First-principles data

Task: estimate the r²SCAN+rVV10//rev-vdW-DF2 result for breakdown of CH3NH already adsorbed on ruthenium (0001) into CH3* and NH* (remark: the same calculation in rev-vdW-DF2 missed its lab check).
Answer: activation barrier relative to the adsorbed reactant 1.32 eV

Task: estimate the rev-vdW-DF2 result for CpH(ads) → Cp(ads) + H(ads) on Mo(111) (remark: this method missed its lab check).
Answer: activation barrier relative to the adsorbed reactant 0.43 eV and transition-state energy referenced to the vapor-phase reactant -1.88 eV